DFT results

interstitial oxygen near the 4H-SiC(11$\bar{2}$0)/SiO$_{2}$ interface (1.1 Å into the 4H-SiC from interface 2, bonded to 2 Si at charge 0, bonded to 2 Si at charge -2) was studied in hybrid DFT (HSE06) (remark: one site in one model; its rebonding leaves an atom further out short of a bond; the defect moves or rebonds away from this site; its depth differs with its charge; this method missed its lab check; includes rebonding), where its ε$_{vert}$(-1 → 0) − E$_{VBM}$ of 4H-SiC equals 0.28 eV, its structural relaxation energy after vertical charging, q = -1 to q = 0 equals 1.45 eV and its mass-weighted structural difference between the equilibrium geometries in charge states 0 and -1 equals 12.6 amu^½ Å.